Calculated properties

DFT (PBEsol) gives N substituting for O (site 1 of 2) in GaAl3O6 [R3] (1 in 24) a net μ_spin per cell of 1 μB and a maximum site-projected spin moment of 0.500 μB.
DFT (PBE) predicts that C_{N} in sinoite (disilicon dinitride oxide) (1 of 12 replaced) has a net μ_spin per cell of 1 μB and a maximum site-projected spin moment of 0.372 μB.
DFT (PBEsol) gives P_{Se} (site 1 of 4) in SiSSe [P1, No. 1] (25% P doping) a net μ_spin per cell of 1 μB and a maximum site-projected spin moment of 0.292 μB.
r2SCAN+rVV10 predicts that Y_{Zr} in ordered Hf₀.₇₅Zr₀.₂₅O₂ [P-42m, No. 111] (1 of 4 replaced) has a net μ_spin per cell of 0.983 μB and a maximum site-projected spin moment of 0.044 μB.
DFT (PBE) predicts that Ag_{Cd} in ordered Mg₀.₅Cd₀.₅S₀.₅Te₀.₅ [P3m1, No. 156] (+1% biaxial strain in the (0001) plane (indexed on the ordered cell), 25% Ag doping) (remark: doubtful) has a net μ_spin per cell of 0.129 μB and a maximum site-projected spin moment of 0.027 μB.
DFT-LDA gives Sb_{S} in chalcopyrite lithium thioindate (25% Sb doping) (remark: doubtful: the moment doesn't fit the electron count, so bands are partly filled on this k-mesh) a net μ_spin per cell of 0.788 μB and a maximum site-projected spin moment of 0.236 μB.
r2SCAN meta-GGA predicts that Ta_{W} (site 1 of 2) in ordered W₀.₇₅Mo₀.₂₅S₂ [P-6m2, No. 187] (16.7% Ta doping) (remark: doubtful) has a net μ_spin per cell of 0.179 μB and a maximum site-projected spin moment of 0.079 μB.
rSCAN predicts that N_{O} (next to 1 Sb) in Cs₂BiSbO₄ [C2, No. 5] (25% N doping) has a net μ_spin per cell of 1 μB and a maximum site-projected spin moment of 0.327 μB.